Calculated properties

amorphous In-Zn oxide (In:Zn = 2:1), In atom (with a share of the trapped electrons; neighbours O at 2.09, 2.14, 2.17 and 2.31 Å; nearest metal In at 2.83 Å; 2.7 Å from the defect) at interstitial H (charge -1; as a hydroxyl; nearest metals Zn at 2.4 Å, In at 2.6 Å, In at 2.7 Å, Zn at 2.8 Å and In at 2.9 Å)
functional: r2SCAN ΔSCF
remark: not checked against measurements; a learned potential made the glass; it may ionize in a larger cell; metals trap two of the electrons, and in HSE06 such forms are almost never as stable as charge +1; includes a lasting rearrangement of the glass; without the cell's charged background, about 0.2 eV higher per unit of positive charge
core-electron binding energy shift ΔCEBE of In 3d from the In mean in the defect-free film: -0.36 eV

a-In-Zn-O (cation ratio In:Zn = 5:1), In atom (with a share of the trapped electrons; neighbours O at 2.11, 2.17, 2.24, 2.26 and 2.34 Å; nearest metal In at 2.91 Å; 2.42 Å from the defect) at an O vacancy holding one H (charge -1; as H on metal; the missing O was bonded to 4 In; nearest metals In at 2.0 Å, In at 2.2 Å, In at 2.3 Å, In at 2.4 Å and Zn at 3.3 Å)
functional: r2SCAN ΔSCF
remark: not checked against measurements; a learned potential made the glass; it may ionize in a larger cell; metals trap two of the electrons, and in HSE06 such forms are almost never as stable as charge +1; without the cell's charged background, about 0.2 eV higher per unit of positive charge
core-electron binding energy shift ΔCEBE of In 3d from the In mean in the defect-free film: -0.44 eV